When potassium hydroxide (space group P4/nmm, No. 129) is calculated with r2SCAN meta-GGA, the ΔH_f is -1.40 eV atom⁻¹. Experimentally, KOH (P21/m) has a formation enthalpy of -424.8 kJ/mol (298 K).
When Ti2Ta3N6 (space group C2/m, No. 12) is calculated with r2SCAN meta-GGA, the ΔH_f is -1.51 eV atom⁻¹.